Calculated properties

compound	symmetry	theory	result
NiPtCrO6	P-31c, #163	r2SCAN+U	magnetisation 0.26 T; spin polarisation at Fermi level -100 %
Ba2Cu2RhO6	C2/m, #12	r2SCAN+U	magnetisation 0.22 T
Mn3TeS8	R-3m, #166	r2SCAN+rVV10	magnetisation 0.44 T; spin polarisation at Fermi level 100 %
CoBe3	I4/mmm, #139	r2SCAN	magnetisation 0.35 T; spin polarisation at Fermi level 99 %
Ba2SrIn2	P4/mbm, #127	r2SCAN	magnetisation 0.010 T; spin polarisation at Fermi level -13 %
La7As5Te	Cmcm, #63	r2SCAN+rVV10	magnetisation 0.025 T; spin polarisation at Fermi level 2 %
PbPuCl6	R-3	r2SCAN+rVV10	magnetisation 0.20 T
La2Ni15Ag2	R-3m, #166	r2SCAN	magnetisation 0.31 T; spin polarisation at Fermi level -70 %